DFT results

Within DFT-HSE06, the Zn–Te complex (Zn(Si)–Te(Si)) in silicon (Si) (charge +1, spin 1/2, about Cs symmetry, nucleus: Si with 4 Si at 2.35 to 2.36 Å, 3.79 Å from the atom with the most spin, mean of 2 alike) (remark: probably depends on the cell's size; the isotropic part lacks core polarization) is found to have a smallest-magnitude principal value of the ²⁹Si hyperfine tensor of -2.23 MHz, an intermediate-magnitude principal value of the ²⁹Si hyperfine tensor of -2.35 MHz and a ²⁹Si A-tensor eigenvalue of greatest magnitude of -11.6 MHz. The B–B complex (B(C)–B(C)) in 3C-silicon carbide (F-43m, cubic) (3C polytype, charge +1, spin 1/2, about Cs symmetry, nucleus: Si with 2 C at 1.83 to 1.84 Å and 2 B at 1.98 Å, 1.98 Å from the atom with the most spin) was studied in DFT-HSE06 (remark: probably depends on the cell's size; the isotropic part lacks core polarization), where its smallest-magnitude principal value of the ²⁹Si hyperfine tensor equals 6.87 MHz, its intermediate-magnitude principal value of the ²⁹Si hyperfine tensor equals 11.8 MHz and its ²⁹Si A-tensor eigenvalue of greatest magnitude equals 20.9 MHz. An interstitial Ir atom (Ir(i)) in β-silicon nitride (charge 0, spin 1/2, about C1 symmetry, nucleus: Si with 4 N at 1.72 to 1.74 Å, 3.54 Å from the atom with the most spin) was studied in DFT-HSE06 (remark: the isotropic part lacks core polarization), where its smallest-magnitude principal value of the ²⁹Si hyperfine tensor equals 0.25 MHz, its intermediate-magnitude principal value of the ²⁹Si hyperfine tensor equals 2.96 MHz and its ²⁹Si A-tensor eigenvalue of greatest magnitude equals 3.69 MHz. Within DFT-HSE06, the Ge–Ga complex (Ge(Si)–Ga(Si)) in α-quartz silica (P3221, trigonal) (charge +1, spin 1, about C1 symmetry, nucleus: Si with 4 O at 1.58 to 1.70 Å, 3.57 Å from the atom with the most spin) (remark: the isotropic part lacks core polarization) is found to have a smallest-magnitude principal value of the ²⁹Si hyperfine tensor of 14.7 MHz, an intermediate-magnitude principal value of the ²⁹Si hyperfine tensor of 15.3 MHz and a ²⁹Si A-tensor eigenvalue of greatest magnitude of 16.2 MHz.